| formula | space group | case | functional | remark | surface energy σ [J m-2] |
|---|---|---|---|---|---|
| Pt12Ge5(100) surface | I4/m, No. 87 | - | r2SCAN | perhaps lowered by a distortion | 1.24 |
| MgBe2(PO4)2 | R3 | (3-1-21) surface | r2SCAN | - | 0.92 |
| Pt2Ti4N3(01-13) surface | P-3m1, No. 164 | - | PBEsol | - | 1.57 |
| ZnHfN2(01-11) surface | P3m1, No. 156 | - | r2SCAN | may be polar | 1.71 |
| VO2F(120) surface | P212121, No. 19 | - | r2SCAN+rVV10 | - | 0.45 |
| Ti2O(111) surface | Pnnm, No. 58 | - | r2SCAN | - | 1.96 |
| CsC5(10-1) surface | C2/c, No. 15 | a different cut | r2SCAN+rVV10 | - | 0.53 |
| CsMo3As3(21-30) surface | P63/m, No. 176 | - | r2SCAN | perhaps lowered by a distortion | 0.04 |
| V3Ni10Si(112) surface | C2/m, No. 12 | - | r2SCAN | - | 2.31 |
| BaAc2O4 | R-3m | (01-15) surface | r2SCAN+rVV10 | - | 0.74 |
| LaYRh2(001) surface | Amm2, No. 38 | - | r2SCAN | - | 0.88 |
| LiSc2(SH)S3 | Pm | (001) surface | r2SCAN | may be polar | 0.31 |
| V3Cr3C(331) surface | Fd-3m, No. 227 | NSP calculation | r2SCAN | - | 3.32 |
| La2Pd2O7(331) surface | Fd-3m, No. 227 | - | r2SCAN | may be polar | 1.30 |
| In13Ga3Sb22 | P3m1 | (0001) surface | r2SCAN+rVV10 | - | 0.48 |
| Be8Se3S5(110) surface | Cm, No. 8 | - | r2SCAN | - | 0.56 |
| SrLa2Ga2O7(106) surface | Ama2, No. 40 | - | r2SCAN | - | 1.30 |
| Y2NiSn6(130) surface | Cmmm, No. 65 | NSP calculation | r2SCAN | - | 0.84 |
| wulfenite (PbMoO4) | - | (213) surface plane | r2SCAN+U | - | 0.33 |
| Cs4Zn3F10(010) surface | Cmce, No. 64 | - | r2SCAN | - | 0.34 |
| Ca4Nb2O9(0001) surface | P-3c1, No. 165 | - | r2SCAN | - | 0.86 |
| MgNi2O3(O2) | Cmcm, No. 63 | (041) surface plane | r2SCAN | - | 0.54 |
| NaCaPd8Al2 | P4/nmm | (203) surface | r2SCAN | - | 1.24 |
| TiMo7N12(13-4) surface | Cm, No. 8 | - | PBEsol | - | 2.01 |